When CrMoB₈ (C2/m, no. 12) is calculated with PET-OMat-S (machine-learned potential) (remark: without LO-TO splitting), the highest phonon wavenumber at q = 0 (without LO–TO splitting) is 867 cm^-1.
When Ag₂BiNbO₆ (R3̄, no. 148) (at 2 GPa) is calculated with r2SCAN (remark: doubtful), the directional harmonic mean hole mass ⟨1/mh*⟩⁻¹ is 2.523 mₑ.
When WVS₂Te₂ (P6̄m2, no. 187) is calculated with r²SCAN+rVV10, the volume is 21.4 Å³/atom.
We ran PBEsol on Rb2Zn3GeAs4 (C222) and found that its calculated E_gap is 0.00 eV.
We ran PBEsol on scheelite-type lutetium orthovanadate (I4₁/a, no. 88) and found that its static dielectric constant is 16.6.
When Ba₄HfZr₃O₁₂ (Im3̄m, no. 229) (biaxially strained by -1% in the (001) plane) is calculated with PET-OMAD-S (machine-learned potential), the elastic strain energy is 3.273 meV atom⁻¹ and the mean in-plane stress σ∥ (positive = tensile) is -3.673 GPa.
When hcp silver (+1% uniaxial strain parallel to [0001]) is calculated with PET-OMAD-S (machine-learned potential) (remark: without LO-TO splitting), the highest phonon wavenumber at q = 0 (without LO–TO splitting) is 168 cm^-1.
We ran PBEsol on CdLaPd (P-62m) and found that its volume is 23.0 Å³/atom.
We ran r2SCAN on HfSn₃O₈ (C222, no. 21) (biaxially strained by -1.5% in the (001) plane) and found that its volume is 13.6 Å³/atom.
We ran PBEsol on ScCuCdAl (F-43m) (on the lattice of ScAuCdAl) and found that its average nearest-neighbour interatomic distance is 2.874 Å and its Cu-site bond length averaged over the 8 nearest neighbours is 2.874 Å.
When SiSSe (P1, no. 1) (keeping the GeSSe lattice) is calculated with PBEsol, the calculated smallest direct gap is 2.624 eV.
We ran PBEsol on InGa4As5 (I-4m2) and found that its lowest Γ-point phonon frequency excluding acoustic modes (imaginary reported as negative) is 45.74 cm^-1.
We ran PBEsol on CuSbC₂O₆ (R3̄, no. 148) and found that its directional harmonic mean hole mass ⟨1/mh*⟩⁻¹ is 2.496 mₑ.
When Fe2RhCo (P4/mmm) is calculated with PBEsol, the volume is 12.1 Å³/atom.
We ran PBE on SnSi₃O₈ (Fmm2, no. 42) (at 1 GPa) (remark: doubtful) and found that its directional harmonic mean hole mass ⟨1/mh*⟩⁻¹ is 2.026 mₑ.
When a sheet of WMoSe₄ (+2.25% uniaxial strain along the shortest lattice vector, other dimensions fixed) is calculated with PBEsol, the average nearest-neighbour interatomic distance is 2.516 Å, the geometric thickness (center to center of the outermost atoms) is 3.308 Å, the distance from tungsten to the closest atom in its first coordination shell is 2.514 Å and the d_max from W to its first coordination shell is 2.532 Å.
When SbAlP₂ (R3m, no. 160) is calculated with PBE+D3, the formation energy from the elements is -0.08 eV/atom.
When Ga₄PAsSb₂ (P3m1, no. 156) is calculated with PBE, the volume is 26.2 Å³/atom.
When Hf₃Ti₂NbN₆ (Amm2, no. 38) (+4.5% uniaxial deformation along [100], cell otherwise fixed) is calculated with r2SCAN, the density of electronic states g(E) within roughly 0.4 eV on either side of the Fermi level is 0.387 states/eV per atom.
We ran r²SCAN+rVV10 on WHfSe₄ (P3m1, no. 156) and found that its density of electronic states g(E) within roughly 0.2 eV on either side of the Fermi level is 0.269 states/eV per atom.
When trititanium aluminide (P6₃/mmc, no. 194) (-2.25% biaxial strain parallel to (0001), zero out-of-plane strain) is calculated with PBEsol, the lowest Γ-point phonon frequency excluding acoustic modes (imaginary reported as negative) is 145.4 cm^-1.
When SnCO4 (I-4) (-1.2% biaxial strain in the (001) plane) is calculated with PBE, the εzz (z normal to the (001) plane) is 1.840 %.
When CuAl3 (P-3m1) is calculated with PET-OMAD-S (machine-learned potential), the volume is 14.7 Å³/atom.
When NbW₃S₈ (Pmm2, no. 25) (biaxially strained by +3.6% in the (010) plane) is calculated with rVV10, the calculated E_gap is 0.00 eV.
We ran LDA on MgZn₂O₃ (Cm, no. 8) (+1.5% biaxial strain parallel to (001), zero out-of-plane strain) and found that its average nearest-neighbour interatomic distance is 1.964 Å, its distance from magnesium to the closest atom in its first coordination shell is 1.962 Å and its d_max from Mg to its first coordination shell is 1.976 Å.
We ran PET-OMat-S (machine-learned potential) on TaNb2CN2 (Imm2) (-1% biaxial strain in the (010) plane) and found that its volume is 11.0 Å³/atom.
When MgZnO₂ (R3̄m, no. 166) (biaxially strained by +1.2% in the (0001) plane) is calculated with optB88-vdW, the volume is 10.0 Å³/atom.
When NiFeTiO₅ (Amm2, no. 38) is calculated with PET-OMat-S (machine-learned potential), the lowest Γ-point phonon frequency excluding acoustic modes (imaginary reported as negative) is 104.1 cm^-1.
When Ti₂TaVC₄ (C2/m, no. 12) (biaxially strained by -4.5% in the (001) plane) is calculated with LAK, the density of electronic states g(E) within roughly 0.2 eV on either side of the Fermi level is 0.328 states/eV per atom.
We ran PBE on YVO₂Se₂ (P4̄m2, no. 115) (at 3 GPa) and found that its density of electronic states g(E) within roughly 0.2 eV on either side of the Fermi level is 0.678 states/eV per atom.
We ran PBE on Pt₃Zn₃Sn₂ (Pmm2, no. 25) and found that its density of electronic states g(E) within roughly 0.2 eV on either side of the Fermi level is 0.337 states/eV per atom.
We ran PBE on TaSbO₅ (Pm, no. 6) (biaxially strained by -3% in the (001) plane) and found that its calculated E_gap is 1.64 eV.